DFT results

1. DyIr6B4 [Pmmm]: r2SCAN (remark: 4f moments left out) magnetization M 0.00 Bohr magnetons per atom
2. SrAl2Sb2O7 [R32], (10-14) slab: r2SCAN surface energy 0.94 J/m2
3. Zn2Si2As3P [C2]: G0W0@r2SCAN computed G₀W₀ quasiparticle band gap 1.93 eV
4. Bi3AsSe3 [R3m]: r2SCAN computed bandgap 0.00 eV
5. Na2PdSe2 [Cmc21]: r2SCAN density ρ 4.58 g/cc, energy above the convex hull of competing phases -38 meV/atom, crystal binding energy relative to isolated atoms 3.21 eV per atom
6. Cu2Al2TeS3 [C2], C at an interstitial site (C_i): r2SCAN, against HSE06's band edges donor depth below Ec 2.23 eV, acceptor transition level relative to the valence band maximum 1.78 eV, distance of the deepest charge transition level from the closer band edge 0.59 eV
7. ZrCoSi [Pnma], (210) slab: r2SCAN E_vac − EF 4.22 eV
8. AlN: DD-RSH-CAM computed bandgap 6.48 eV; vs expt.: band gap = 6.2 eV (2H, 300 K)
9. BaCa(O2)2 [P4/mmm]: evGW0 computed bandgap 5.79 eV
10. La3Pt4In7 [C2/m], (100) slab: r2SCAN+rVV10 E_vac − EF 3.39 eV
11. CaWO4 [I41/a]: r2SCAN enthalpy of formation -2.88 eV per atom; vs expt.: formation enthalpy = -392.5 kcal/mol (298 K)
12. full-Heusler Fe2TiSi, (311) slab, non-spin-polarized: r2SCAN surface energy 3.68 J/m2
13. Bi11SnF36 [C2], (110) slab: r2SCAN surface energy 0.33 J/m2
14. MgFeIr [Cmcm], elements: metals: r2SCAN lowest E_f (antisite pair) 0.21 eV
15. PbFCl-type CaBrF [P4/nmm]: r2SCAN volume 20.7 A^3/atom
16. NaSnSbTe3 [P3m1]: r2SCAN+rVV10 bulk modulus B0 35 GPa
17. MnPt5In [P4/mmm], neutral Mn vacancy: r2SCAN net moment change per monovacancy (ΔM_vac) -3.95 Bohr magnetons
18. CrO3 [Ama2]: r2SCAN density ρ 2.82 g/cc, energy above the convex hull of competing phases 38 meV/atom, crystal binding energy relative to isolated atoms 4.64 eV per atom; vs expt.: density = 2.81 g/cm³ (orthorhombic), cohesive energy = 4.4911 eV per atom (rhombic, 0 K)
19. CoGa15Si8Te8 [C2]: HSE06 computed bandgap 0.58 eV
20. Mg15Hf48CrN16 [Fmm2]: r2SCAN enthalpy of formation -0.74 eV per atom
21. CdI2-type HfS2: r2SCAN+rVV10 density ρ 6.02 g/cc, energy above the convex hull of competing phases -87 meV/atom, crystal binding energy relative to isolated atoms 6.10 eV per atom; vs expt.: density = 6.03 g/cm³
22. ZnO: HSE06 with spin-orbit coupling where it matters, over all directions electron effective mass m* 0.25 m₀; vs expt.: electron mass = 0.24 m_e (298 K)
23. K3(SH)S [P21/c]: r2SCAN+rVV10 density ρ 1.89 g/cc, energy above the convex hull of competing phases 39 meV/atom, crystal binding energy relative to isolated atoms 2.93 eV per atom
24. ErFe2Co3 [P6/mmm]: r2SCAN bulk modulus B0 148 GPa
25. Lu11HfSb3SiO28 [C2/m], (101) slab: r2SCAN surface energy 1.16 J/m2
26. Zr5Co4Ni [P4/mmm], (001) slab: r2SCAN r²SCAN ΔE_ads(H) -0.83 eV, r²SCAN ΔE_ads(O) -3.21 eV, E_ads(H) − E_ads(O) (r2SCAN) 2.38 eV
27. Li4Ni3Ti3Sb2O16 [P1]: r2SCAN+U enthalpy of formation -2.28 eV per atom
28. Mn5Co6Ge [Immm], (123) slab: r2SCAN E_vac − EF 4.41 eV
29. half-Heusler LiMgBi [F-43m]: HSE06 computed bandgap 1.12 eV; vs expt.: band gap = 0.4 eV (antifluorite type)
30. MgH2 [Pbca], (111) slab: r2SCAN surface energy 0.57 J/m2
31. orthorhombic LuGaO3, (010) slab: r2SCAN surface energy 1.52 J/m2
32. Fe9Ti7O24 [P1]: r2SCAN+U (remark: the magnetic order is undecided) magnetization M 0.70 Bohr magnetons per atom